Calculated properties

wurtzite gallium mononitride, Rh substitutional on Ga, charge 0, spin 1, about C3v symmetry, nucleus: Ga with 4 N at 1.92 to 1.95 Å, 3.22 Å from the atom with the most spin, mean of 6 alike / DFT-HSE06 / ⁶⁹Ga nuclear quadrupole coupling eQV_zz/h: -5.74 MHz / η: 0.39 / net spin within the atom's Voronoi cell: 0.010 electrons / p-projected spin magnetization within the atom's PAW sphere: 0.001 electrons / Nd↑ − Nd↓ in the atom's PAW sphere: 0.006 electrons